DFT-r2SCAN gives boron arsenide in No. 216 (under uniaxial tension along [221], all other stress components relaxed) a lateral strain ε_lat normal to the plane containing the load axis and [1-10] at 1% longitudinal tensile strain of -0.2 %, a lateral strain ε_lat normal to the plane containing the load axis and [1-10] at 2.5% longitudinal tensile strain of -0.4 %, a lateral strain ε_lat normal to the plane containing the load axis and [1-10] at 5% longitudinal tensile strain of -0.8 %, a lateral strain ε_lat normal to the plane containing the load axis and [1-10] at 7.5% longitudinal tensile strain of -1.1 %, a lateral strain ε_lat normal to the plane containing the load axis and [1-10] at 10% longitudinal tensile strain of -1.4 % and a lateral strain ε_lat normal to the plane containing the load axis and [1-10] at 12.5% longitudinal tensile strain of -1.8 %.

DFT-r2SCAN gives cadmium sulphide in No. 216 (under uniaxial tension along [100], all other stress components relaxed) (remark: past the first instability in r2SCAN) a [010] lateral strain at a longitudinal tensile strain of 25% of -8.8 %, a [010] lateral strain at a longitudinal tensile strain of 27.5% of -9.3 %, a [010] lateral strain at a longitudinal tensile strain of 30% of -9.9 %, a [010] lateral strain at a longitudinal tensile strain of 32.5% of -10.3 %, a [010] lateral strain at a longitudinal tensile strain of 35% of -10.7 % and a [010] lateral strain at a longitudinal tensile strain of 37.5% of -11.1 %.

DFT-r2SCAN predicts that Si3N4 in P31c (α-Si3N4-type structure, in tension along [0001], other stresses relaxed) has a lateral strain ε_lat normal to the plane containing the load axis and [1-100] at 1% longitudinal tensile strain of -0.2 %, a lateral strain ε_lat normal to the plane containing the load axis and [1-100] at 2.5% longitudinal tensile strain of -0.5 %, a lateral strain ε_lat normal to the plane containing the load axis and [1-100] at 5% longitudinal tensile strain of -1.1 %, a lateral strain ε_lat normal to the plane containing the load axis and [1-100] at 7.5% longitudinal tensile strain of -1.6 %, a lateral strain ε_lat normal to the plane containing the load axis and [1-100] at 10% longitudinal tensile strain of -2.2 % and a lateral strain ε_lat normal to the plane containing the load axis and [1-100] at 12.5% longitudinal tensile strain of -2.7 %.

DFT-r2SCAN gives CuBe in Pm-3m (in tension along [111], other stresses relaxed) a lateral strain ε_lat normal to the plane containing the load axis and [1-10] at 1% longitudinal tensile strain of -0.2 %, a lateral strain ε_lat normal to the plane containing the load axis and [1-10] at 2.5% longitudinal tensile strain of -0.4 %, a lateral strain ε_lat normal to the plane containing the load axis and [1-10] at 5% longitudinal tensile strain of -0.8 %, a lateral strain ε_lat normal to the plane containing the load axis and [1-10] at 7.5% longitudinal tensile strain of -1.2 % and a lateral strain ε_lat normal to the plane containing the load axis and [1-10] at 10% longitudinal tensile strain of -1.7 %.